Simulation summary

single gas-phase pair of neutral Na and Kr atoms, lowest electronic state found, relative to the separate atoms by scalar-relativistic PBE0 (remark: not checked against measurements) -> interaction energy (1.1 Å apart) 53.49 eV, interaction energy (1.2 Å apart) 38.51 eV, interaction energy (1.3 Å apart) 27.82 eV, interaction energy (1.4 Å apart) 19.96 eV, interaction energy (1.5 Å apart) 14.19 eV, interaction energy (1.6 Å apart) 10.02 eV